With revPBE, we obtain for FeCo2PtB4 in Pm (remark: doubtful: it includes the strain energy of another functional's geometry) an enthalpy of formation of -0.20 eV atom⁻¹. With PBEsol, we obtain for VCl in Fm3̄m, No. 225 (remark: not the ground state) an enthalpy of formation of 0.21 eV atom⁻¹.